DFT results

MS2 predicts that tetragonal cadmium scandium oxide CdSc2O4 (P-42m, No. 111) has a hole effective mass (harmonic mean over directions) of 1.894 mₑ.